spinel SiGe₂N₄; PBE+D3 (remark: doubtful: it includes the strain energy of another functional's geometry); ΔE_mix vs. Fd3̄m Ge₃N₄ and Fd3̄m Si₃N₄: 91.10 meV/atom